CrMoF6 (R-3, no. 148)
functional: r2SCAN+U
ΔE_f: -2.9 eV/atom

BaZr(BO3)2 (R-3, no. 148)
functional: r2SCAN meta-GGA
ΔE_f: -3.2 eV/atom

HgZn3Se4 (I-42m)
functional: r2SCAN+rVV10
ΔE_f: -0.7 eV/atom

AlPS4 (I-4, no. 82)
functional: r2SCAN meta-GGA
ΔE_f: -0.7 eV/atom